At the HSE06 level, a BiCdO2Br(010) slab in P2_1/m (4.2 Å film) shows a computed direct gap E_g,dir of 4.135 eV.
According to PBE, CuBiSeO in P4/nmm has a computed direct gap E_g,dir of 0.332 eV.